First-principles data

DFT (r2SCAN) run on Fe4 Ga4 Y3 in I-42m, V_{Ga}[0] center, 33-atom cell finished: density of states within about 0.4 eV of the Fermi level = 0.747 states/eV per atom, spin polarisation near the Fermi level = -13.83 %
DFT (r2SCAN) run on In4 Rh1 in P4/mmm, (001) facet, 6.0 Å film finished: mean distance to the nearest neighbour = 2.748 Å, distance between the film's outermost nuclei = 3.131 Å, shortest distance between two atoms = 2.748 Å
DFT (r2SCAN) run on Cs2 Ga1 Li3 O4 in Ibam, V_{Li}[0] center (site 1 of 2), 40-atom cell finished: net spin moment of the cell = 1 μB, largest spin moment on one atom = 0.107 μB
DFT (r2SCAN) run on Au5 Bi1 Mg1 in P4/mmm, Au_{i}[0] center, 28-atom cell, from the pure elements finished: formation energy = -0.20 eV
hybrid DFT (HSE06) run on ordered Hf0.5Zr0.5In0.5Al0.5 in P4mm, Sn_{In} center, 1 in 8 finished: density of states within about 0.4 eV of the Fermi level = 0.506 states/eV per atom
rev-vdW-DF2 run on ordered Sn0.5Ge0.5S in P21/c finished: volume = 22.8 Å³/atom
rVV10 run on Pd1 S6 Ta2 in C2/m, Cl_{S} center (site 2 of 3), 1 in 18 finished: substitution energy = -0.08 eV
HSE06+D3 run on ordered In0.5Ga0.5S in Cm, two-dimensional structure, 2 layers (remark: doubtful) finished: ionization potential = 5.91 eV